Computed values

When orthorhombic O₃SnSr in Pnma (shear strain of +3.6% between the [001] and [010] directions) is calculated with DFT (PBEsol), the hole mass (harmonic mean over directions) is 1.890 m_e, the energy relative to the unstrained cell is 4.268 meV/atom and the shear stress is 2.859 GPa.
When SSe in P1 (1.5 GPa) is calculated with rev-vdW-DF2 (remark: doubtful: it relaxed to a cell whose proportions differ from the given one's by over 8%), the hole mass (harmonic mean over directions) is 0.340 m_e.
When RbNa2MnO4 in I-4 is calculated with r2SCAN meta-GGA (remark: doubtful), the hole mass (harmonic mean over directions) is 4.205 m_e.
When Sc₂GaAl₂N₅ (scandium gallium aluminum nitride) in I4̄m2 is calculated with DFT (PBEsol) (remark: doubtful), the hole mass (harmonic mean over directions) is 0.922 m_e.
We ran HSE12 on Be₃STe₃Zn in Ima2 and found that its hole mass (harmonic mean over directions) is 0.330 m_e.
When CLu₂N₂O₂ in P6₃/mmc is calculated with r2SCAN meta-GGA, the hole mass (harmonic mean over directions) is 2.428 m_e.
When Ba2MoWO8 in I-4 is calculated with r2SCAN meta-GGA (remark: doubtful), the hole mass (harmonic mean over directions) is 3.143 m_e.
We ran mBJ on SrAl₂HfO₆ (strontium aluminum hafnium oxide) in R32 (remark: doubtful) and found that its hole mass (harmonic mean over directions) is 1.820 m_e.
We ran OFR2 on Cd₂Pb₂SSe₂Te in Amm2 (remark: doubtful) and found that its hole mass (harmonic mean over directions) is 0.675 m_e.
We ran optB88-vdW on γ-GeMg₂O₄ and found that its hole mass (harmonic mean over directions) is 0.895 m_e.
We ran PBEsol+D3(BJ) on InMg₂O₆Sb in R3 (remark: doubtful) and found that its hole mass (harmonic mean over directions) is 3.073 m_e.
We ran r2SCAN+D3(BJ) on C₄H₄TlI₃N₂ in P1̄ (uniaxially strained by +1.5% along [010], zero transverse strain) (remark: doubtful) and found that its hole mass (harmonic mean over directions) is 2.924 m_e.
We ran DFT (PBEsol) on Sc₂TaNbO₈ (scandium tantalum niobium oxide) in Pnc2 (4 GPa) (remark: doubtful) and found that its hole mass (harmonic mean over directions) is 0.880 m_e.
We ran r2SCAN+rVV10 on Ge₂SeTe in Pmn2₁ and found that its hole mass (harmonic mean over directions) is 0.203 m_e.
Measurements on unstrained CdTe (zincblende, F-43m) find a hole mass of 0.66 m_e. When wurtzite CdTe in P63mc (+1.5% shear strain between [0001] and [11-20]) is calculated with SCAN+rVV10, the hole mass (harmonic mean over directions) is 0.208 m_e, the energy relative to the unstrained cell is 0.024 meV/atom and the shear stress is 0.096 GPa.
When Au4B4TeSSe6 in P1 is calculated with DFT (PBEsol) (remark: doubtful: the gap is so narrow that the bands may be inverted), the hole mass (harmonic mean over directions) is 0.310 m_e.
We ran DFT (PBEsol) on Ag₄CuBr₅ (silver copper bromide) in R3m and found that its hole mass (harmonic mean over directions) is 0.675 m_e.
We ran DFT (PBEsol) on Ge₅SrTe₆ in C2/m (lattice parameters set to SrSn₅Te₆ values) and found that its hole mass (harmonic mean over directions) is 0.264 m_e.
When Ge₃N₈Si₃ in R3 (ε_[0001] = +3%, uniaxial) is calculated with DFT (PBEsol) (remark: doubtful), the hole mass (harmonic mean over directions) is 1.315 m_e.
When ClCsGeO₆ in P312 (ε_[112̄0] = -1.6%, uniaxial) is calculated with DFT (PBEsol) (remark: doubtful), the hole mass (harmonic mean over directions) is 4.956 m_e.
We ran DFT (PBEsol) on CdMg₂SeTe₄Zn₂ in Cm and found that its hole mass (harmonic mean over directions) is 0.307 m_e.
We ran r2SCAN+D4 on C₄H₄N₈ in P2₁/c (0.5 GPa) (remark: doubtful) and found that its hole mass (harmonic mean over directions) is 3.218 m_e.
When C₁₂H₁₆CdN₂S₈ in C2/m (+1.6% (010) biaxial strain, out-of-plane dimension fixed) is calculated with HSE06+D3(BJ) (remark: doubtful), the hole mass (harmonic mean over directions) is 3.027 m_e.
When Br₆C₆ in P2₁/c (ε_biax = -0.75% in the (100) plane) is calculated with N12, the hole mass (harmonic mean over directions) is 2.478 m_e.